hexagonal FeInO3 by r2SCAN+U with the gap of HSE06, with independent particles → film extinction coefficient at 365 nm 0.11, n_film(365 nm) 2.46
niobium gallium carbide Nb4GaC2 in Cmcm by r2SCAN, with independent particles → film extinction coefficient at 365 nm 2.59, n_film(365 nm) 3.10
lithium iridium oxide Li4IrO4 in I4/m by r2SCAN with the gap of HSE06, with independent particles → film extinction coefficient at 365 nm 0.15, n_film(365 nm) 2.25
CuMoO4-III by r2SCAN+U with the gap of HSE06, with independent particles → film extinction coefficient at 365 nm 0.18, n_film(365 nm) 2.90
VSbO5 in C2/c by r2SCAN+U with the gap of HSE06, with independent particles → film extinction coefficient at 365 nm 0.00, n_film(365 nm) 2.22
zirconium tin antimonide Zr3Sn4Sb2 in C222 by r2SCAN, with independent particles → film extinction coefficient at 365 nm 2.99, n_film(365 nm) 2.70
orthorhombic LaFeO3 by r2SCAN+U with the gap of HSE06, with independent particles → film extinction coefficient at 365 nm 0.00, n_film(365 nm) 2.56
Sr2NiSi in R3m by r2SCAN, with independent particles → film extinction coefficient at 365 nm 1.24, n_film(365 nm) 1.24
Sc2(TeO3)3 in P2_1/c by r2SCAN with the gap of HSE06, with independent particles → film extinction coefficient at 365 nm 0.00, n_film(365 nm) 2.15
lead praseodymium oxide PbPr2O2 in I4/mmm by r2SCAN, with independent particles → film extinction coefficient at 365 nm 1.42, n_film(365 nm) 2.91
sodium yttrium telluride NaY2Te3 in Immm by r2SCAN+rVV10, with independent particles → film extinction coefficient at 365 nm 1.16, n_film(365 nm) 3.12
HfTiAl in P63/mmc by r2SCAN, with independent particles → film extinction coefficient at 365 nm 2.77, n_film(365 nm) 2.38
La3AlO in Pm-3m by r2SCAN, with independent particles → film extinction coefficient at 365 nm 2.08, n_film(365 nm) 1.33
Ca-Al compound Ca3Al in P6_3/m by r2SCAN, with independent particles → film extinction coefficient at 365 nm 1.90, n_film(365 nm) 1.08
TiCr2Po4 in C2/m by r2SCAN, with independent particles → film extinction coefficient at 365 nm 1.96, n_film(365 nm) 2.80
copper rhodium telluride CuRh2Te4 in C2/m by r2SCAN, with independent particles → film extinction coefficient at 365 nm 2.07, n_film(365 nm) 1.88
Sb2O(SO4)(TeO3) in P-1 by r2SCAN with the gap of HSE06, with independent particles → film extinction coefficient at 365 nm 0.00, n_film(365 nm) 2.10
monoclinic NbTe2 by r2SCAN, with independent particles → film extinction coefficient at 365 nm 2.00, n_film(365 nm) 2.95
SrLaZnRuO6 in Pc by r2SCAN with the gap of HSE06, with independent particles → film extinction coefficient at 365 nm 0.40, n_film(365 nm) 2.71
LiI in P63mc by r2SCAN+rVV10 with the gap of HSE06, with independent particles → film extinction coefficient at 365 nm 0.00, n_film(365 nm) 1.93
rubidium chromium oxide Rb2CrO3 in Cmce by r2SCAN with the gap of HSE06, with independent particles → film extinction coefficient at 365 nm 0.08, n_film(365 nm) 1.97
cobalt aluminum silicide Co2AlSi in Fm-3m by r2SCAN, with independent particles → film extinction coefficient at 365 nm 2.39, n_film(365 nm) 2.38
Sc3TaN4 in Cmmm by r2SCAN, with independent particles → film extinction coefficient at 365 nm 0.71, n_film(365 nm) 2.31
mercury indium telluride HgIn4Te3 in I4/mcm by r2SCAN+rVV10, with independent particles → film extinction coefficient at 365 nm 3.58, n_film(365 nm) 1.92
D022 TaAl3 in I4/mmm by r2SCAN, with independent particles → film extinction coefficient at 365 nm 3.90, n_film(365 nm) 3.51
SmAuSb2 in P4/nmm by r2SCAN, with independent particles → film extinction coefficient at 365 nm 3.08, n_film(365 nm) 2.24
ordered Hf0.75Zr0.25N in Pm-3m by r2SCAN, with independent particles → film extinction coefficient at 365 nm 0.89, n_film(365 nm) 0.58
Ruddlesden–Popper Sr4V3O10 by r2SCAN, with independent particles → film extinction coefficient at 365 nm 0.81, n_film(365 nm) 2.45
Ba3Cu4As4 in Immm by r2SCAN, with independent particles → film extinction coefficient at 365 nm 2.31, n_film(365 nm) 2.77
Y-Co-Ni compound YCo3Ni2 in P6/mmm by r2SCAN, with independent particles → film extinction coefficient at 365 nm 2.90, n_film(365 nm) 1.73
Nb-Rh compound NbRh8 in I4/mmm by r2SCAN+rVV10, with independent particles → film extinction coefficient at 365 nm 4.64, n_film(365 nm) 2.00
Na2Ga2Ge in Cmcm by r2SCAN, with independent particles → film extinction coefficient at 365 nm 2.42, n_film(365 nm) 2.20